DFT results

- Ag2CuSn (space group Pm), +3.6% uniaxial strain along [010]: LDA DOS within ~0.2 eV of EF 0.284 states/eV per atom
- WMoN2 (space group Pmm2), +4.5% shear strain between [001] and [100]: PBEsol DOS within ~0.2 eV of EF 0.518 states/eV per atom, E_strained − E_unstrained 14.83 meV per atom, shearing stress 10.38 GPa
- PtCoSi (space group F-43m, No. 216): LAK DOS within ~0.2 eV of EF 0.416 states/eV per atom, ⟨vF⟩ 6.997 10⁵ m/s
- FeB-type titanium monosilicide, pressure: 7.5 GPa: PBE DOS within ~0.2 eV of EF 0.277 states/eV per atom
- Fe2PtNi (space group Pmmm, No. 47): PBEsol DOS within ~0.2 eV of EF 0.640 states/eV per atom, ⟨vF⟩ 4.047 10⁵ m/s, spin polarisation of the electronic states near the Fermi level -40.05 %, maximum site-projected spin moment 2.670 Bohr magnetons
- TiO (titanium monoxide) (space group P42/mmc, No. 131), pressure: 10 GPa: PBEsol (remark: doubtful) DOS within ~0.2 eV of EF 0.566 states/eV per atom
- TaW2 (space group I4/mmm, No. 139): PW91 DOS within ~0.2 eV of EF 0.362 states/eV per atom, ⟨vF⟩ 8.296 10⁵ m/s
- ZrAuSiAs (space group P4/nmm, No. 129): PBEsol DOS within ~0.2 eV of EF 0.219 states/eV per atom
- FeNiB2 (space group Pmn21), +1% biaxial strain in the (001) plane: PBEsol (remark: doubtful) DOS within ~0.2 eV of EF 0.299 states/eV per atom
- Fe6ZnGe (space group P2/m, No. 10): PBE DOS within ~0.2 eV of EF 0.667 states/eV per atom, spin polarisation of the electronic states near the Fermi level -13.30 %, maximum site-projected spin moment 2.479 Bohr magnetons
- Pt5PdGe2Si (space group Pm, No. 6): LDA DOS within ~0.2 eV of EF 0.234 states/eV per atom
- In5P3Bi2 (space group I-4m2), on the lattice of In5P3Sb2: PBEsol (remark: doubtful) DOS within ~0.2 eV of EF 0.027 states/eV per atom
- HgSbSe2 (space group R-3m, No. 166), in the NaSbSe2 lattice: PBE DOS within ~0.2 eV of EF 0.509 states/eV per atom, ⟨vF⟩ 6.700 10⁵ m/s
- W3Mo4 (space group R3m, No. 160): PW91 DOS within ~0.2 eV of EF 0.550 states/eV per atom
- PdCo3 (space group P-6m2, No. 187): PBE DOS within ~0.2 eV of EF 1.030 states/eV per atom, ⟨vF⟩ 2.877 10⁵ m/s, spin polarisation of the electronic states near the Fermi level -70.26 %, maximum site-projected spin moment 1.798 Bohr magnetons, direction-averaged Drude plasma frequency 5.828 eV, ab-plane unscreened plasma frequency 6.069 eV
- Ba2BiNbO6 (space group P4/mmm, No. 123), pressure: 8 GPa: r²SCAN DOS within ~0.2 eV of EF 0.129 states/eV per atom
- LiRu3Si2 (space group P6/mmm, No. 191): r²SCAN DOS within ~0.2 eV of EF 0.698 states/eV per atom, spin polarisation of the electronic states near the Fermi level -21.92 %, maximum site-projected spin moment 0.826 Bohr magnetons
- δ-TiH2 (space group Fm-3m): WC DOS within ~0.2 eV of EF 0.582 states/eV per atom, ⟨vF⟩ 1.906 10⁵ m/s
- CdZnO2 (space group P4/mmm): WC (remark: doubtful) DOS within ~0.2 eV of EF 0.051 states/eV per atom
- Ag (space group I4/mmm): PBE DOS within ~0.2 eV of EF 0.265 states/eV per atom, ⟨vF⟩ 14.16 10⁵ m/s
- ZrVC2 (space group R-3m, No. 166), [11-20] axis strained uniaxially by -2.4%: PBE DOS within ~0.2 eV of EF 0.447 states/eV per atom, ⟨vF⟩ 3.974 10⁵ m/s, E_strained − E_unstrained 8.562 meV per atom, σ (uniaxial, tension positive) -10.46 GPa
- SrAg5 (space group P6/mmm, No. 191): PBEsol DOS within ~0.2 eV of EF 0.408 states/eV per atom, direction-averaged Drude plasma frequency 6.452 eV, ab-plane unscreened plasma frequency 5.496 eV, free-carrier plasma energy in the c direction 8.030 eV, (ρλ)_avg over directions 11.36 10⁻¹⁶ Ω m², ρ0λ within the basal plane 14.35 10⁻¹⁶ Ω m²
- RuCo3Si4 (space group R3, No. 146), [1-100] axis strained uniaxially by +1%: PBEsol DOS within ~0.2 eV of EF 0.612 states/eV per atom, spin polarisation of the electronic states near the Fermi level -37.42 %, maximum site-projected spin moment 0.247 Bohr magnetons, E_strained − E_unstrained 0.989 meV per atom, σ (uniaxial, tension positive) 2.747 GPa
- Ti3NbN4 (space group Cmmm, No. 65): revPBE DOS within ~0.2 eV of EF 0.420 states/eV per atom
- Mn3Ni2AgP3 (space group Amm2, No. 38), biaxially strained by -0.8% in the (001) plane: PBEsol DOS within ~0.2 eV of EF 0.624 states/eV per atom, spin polarisation of the electronic states near the Fermi level -30.83 %, maximum site-projected spin moment 2.128 Bohr magnetons, E_strained − E_unstrained 1.010 meV per atom, mean in-plane stress σ∥ (positive = tensile) -1.508 GPa
- Au (gold) (space group Fm-3m, No. 225): r²SCAN DOS within ~0.2 eV of EF 0.271 states/eV per atom, ⟨vF⟩ 14.22 10⁵ m/s
- NiAs-type molybdenum mononitride, +2.4% strain along [0001], no Poisson relaxation: LDA DOS within ~0.2 eV of EF 0.487 states/eV per atom, ⟨vF⟩ 6.815 10⁵ m/s, E_strained − E_unstrained 14.02 meV per atom, σ (uniaxial, tension positive) 18.74 GPa
- CuSn3O4 (space group P4mm), -0.8% biaxial strain in the (001) plane: PBEsol+D3(BJ) DOS within ~0.2 eV of EF 0.207 states/eV per atom
- W2MoGe3Si3 (space group I4mm, No. 107), biaxially strained by -1% in the (001) plane: revTPSS DOS within ~0.2 eV of EF 0.173 states/eV per atom, E_strained − E_unstrained 4.464 meV per atom, mean in-plane stress σ∥ (positive = tensile) -5.044 GPa
- ordered PdGe0.5Si0.5 (space group Pmc21, No. 26): RPBE DOS within ~0.2 eV of EF 0.276 states/eV per atom
- Pt3Se4Te2 (space group P-3m1, No. 164), ordered, space group P-3m1, 33% unlike pairs: r2SCAN+rVV10 (remark: doubtful) DOS within ~0.2 eV of EF 0.313 states/eV per atom
- body-centered cubic tungsten: LDA DOS within ~0.2 eV of EF 0.479 states/eV per atom, ⟨vF⟩ 8.405 10⁵ m/s, polycrystalline shear modulus in the Voigt-Reuss-Hill approximation 159.4 GPa, VRH-averaged elastic modulus E 413.1 GPa, elastic constant C11 566.2 GPa, elastic constant C12 222.5 GPa; vs measured: shear modulus 148 GPa (drawn), Young's modulus 400 GPa (bcc), C11 501 GPa (bcc), C12 198 GPa (cubic, single crystal, 293 K)